compound, space group, system, theory, remark, result, lab value
rhombohedral Bi2Se3, -, -, PET-OMAD-S+D3(BJ) (machine-learned potential), without LO-TO splitting, ω_max(Γ) 184 cm-1, "highest zone-centre phonon = 180 cm⁻¹ (bulk A1g(2) mode, cooled in He-flow cryostat, Raman scattering)"
Cd2 Mg1 Pb1 S1 Se3, Pm, -, DFT-HSE06, -, mean atomic volume 29.1 Å³/atom, -
Pt1 S4 Se2 V2, C2/m, -, BEEF-vdW, -, enthalpy of formation -0.63 eV atom⁻¹, -
Hf1 Te1, P-6m2, -, DFT-HSE06, doubtful: it includes the strain energy of another functional's geometry, enthalpy of formation -0.83 eV atom⁻¹, -
B4 N3 P1, Pm, -, r2SCAN0, -, calculated smallest valence-to-conduction band gap at the same k-point 3.381 eV, -
Y2BiO2, I4/mmm, -, CHGNet 0.3.0 (machine-learned potential), -, mean atomic volume 20.4 Å³/atom, -
Al1 Mg6 Zn1, Pm-3, -, DFT-HSE06, -, mean atomic volume 20.8 Å³/atom, -
Ag4 Pd1 Pt1 Y6, I4/mmm, -, DFT-r2SCAN, -, mean atomic volume 22.9 Å³/atom, -
Ca3 P4 Zn2, C2/m, -, MACE-MPA-0 (machine-learned potential), -, bulk modulus 59 GPa, -
Cd5HgSe4Te2, P3m1, +4.5% uniaxial strain along [11-20], DFT-r2SCAN, -, average Poisson strain -1.696 %, -
Ge1 Hf1 Se8 Si2, Cmm2, -, DFT-r2SCAN, -, enthalpy of formation -0.34 eV atom⁻¹, -
As2 Ba1 Zr2, I4/mmm, -, DFT-PBEsol, -, softest optical mode frequency at q = 0 (negative if unstable) 73.83 cm-1; 300 K lattice-scattering resistivity in the basal plane 40.58 μΩ cm; phonon-limited resistivity along the c axis at 300 K 79.36 μΩ cm; electron-phonon mass enhancement parameter λ 0.569; electron mean free path at 300 K 3.442 nm, -
Y2IrSi, Amm2, -, rev-vdW-DF2, -, density of states within about 0.2 eV of the Fermi energy 0.664 states/eV per atom; mean Fermi speed 3.214 10⁵ m/s, -
L21 Cu2ZnAl, Fm-3m, -, PET-OMat-S (machine-learned potential), -, mean atomic volume 13.0 Å³/atom, -
Cd3Pd3Zn2, Immm, -, DFT-HSE06, -, enthalpy of formation -0.48 eV atom⁻¹, -
Ba1 Ca1 Ge2 Zn2, P-3m1, -, DFT-r2SCAN, -, enthalpy of formation -0.61 eV atom⁻¹, -
Sn2 Ti1 Zr5, I4/mmm, sheared by +3% between the [001] and [110] axes, DFT-PBEsol, without LO-TO splitting, ω_max(Γ) 213 cm-1, -
Nb2 Ta3, C2/m, -, PET-OMat-S (machine-learned potential), -, enthalpy of formation 0.00 eV atom⁻¹, -
Zr2TiAu, P4/mmm, on the lattice of Zr2TiCu, DFT-PBEsol, -, room-temperature resistivity 52.4 μΩ cm, -
Ga3AlPAs3, Pmm2, -3% biaxial strain in the (001) plane, DFT-PBEsol, -, mean atomic volume 21.3 Å³/atom, -
Ga4Al3Sb4As3, R3m, -, DFT (LDA), doubtful: it includes the strain energy of another functional's geometry, enthalpy of formation -0.21 eV atom⁻¹, -
Ag1 Sc1 Se2, R3m, uniaxial strain ∥ [0001]: +3%, DFT-HSE06, -, calculated smallest valence-to-conduction band gap at the same k-point 2.096 eV, -
Cu2 Ga1 S4 Sc1, I-42m, -, MVS, -, hole conductivity effective mass (directional harmonic mean) 1.409 mₑ, -
Mg1 Sr1 Zn4, P6/mmm, -, PET-MAD-S 1.6 (machine-learned potential), -, elastic stiffness c44 26.48 GPa; Poisson's ratio (Voigt–Reuss–Hill average) 0.224; polycrystalline longitudinal elastic wave velocity vl 4.426 km/s; aggregate shear-wave velocity VS 2.641 km/s; θD^el 319.2 K, -